First-principles data

Formula  Space group  Case  Method  Remark  Surface energy γ [J/m^2]
Ir5CuAl4(110) surface  P4/mmm  4.2 Å film  DFT-LDA  doubtful: it includes the strain energy of another functional's geometry  2.85
AuGaS2(11-20) surface  R-3m  3.6 Å film  r2SCAN meta-GGA  -  0.12
AlP3(10-11) surface  R-3m  10.2 Å film  rev-vdW-DF2  doubtful: it includes the strain energy of another functional's geometry  0.71
AgInSe2(010) surface  Pna21  12.8 Å film  PBEsol+D3  doubtful: it includes the strain energy of another functional's geometry  0.51
Ag2PbMnCl6  R-3  (10-10) surface, 7.7 Å film  HSE06 hybrid DFT  -  0.08
CaPd4Bi2(100) surface  P42/mnm  4.0 Å film  MACE-MPA-0 (machine-learned potential)  -  0.87
Ti2TaNbN4(100) surface  I4/mmm  10.8 Å film  HSE06 hybrid DFT  doubtful: it includes the strain energy of another functional's geometry  1.29
BaIr2B2(101) surface  I4/mmm  11.1 Å film  PET-OMat-S (machine-learned potential)  -  1.28
MgTi4N5  Immm  (001) surface, 7.5 Å film  HSE06 hybrid DFT  doubtful: it includes the strain energy of another functional's geometry  3.25
ordered Mg0.8Zn0.2In(110) surface  P4/mmm  4.5 Å film  PET-OMat-S (machine-learned potential)  -  0.49
Hf3N4  C2/m  (001) surface, 16.2 Å film  r2SCAN meta-GGA  -  1.47
Ti4Mo(010) surface  P21/m  8.7 Å film  HISS  doubtful: it includes the strain energy of another functional's geometry  2.19